[LAK on r2SCAN geometries] amorphous InGaZnO4 generated with a cooling rate of 270 K/ps, O atom (bonded to 1 In, 1 Ga and 2 Zn; 3.96 Å from the defect) at interstitial H (charge +1; as a hydroxyl; nearest metals Ga at 2.3 Å, Ga at 2.7 Å, Zn at 2.7 Å, In at 2.8 Å and Zn at 3.0 Å) (remark: such values missed their lab check; a learned potential made the glass): C_Q (e²qQ/h) of ¹⁷O = -2.86 MHz